Computed values

r²SCAN+rVV10 run on Si(100)-(2×1), with one H on each dimer atom, band of the Si-H stretch of SiH bonded to three Si (one mode per cell) at the reacting site after the step Si-H* + HfI4 → Si-HfI3* + HI, 1.2 nm² cell (remark: the product may have lower forms) finished: harm. freq. = 2179 cm-1, Morse estimate of the anharmonic vibrational wave number = 2100 cm-1, ν̃_harm with H replaced by ²H = 1567 cm-1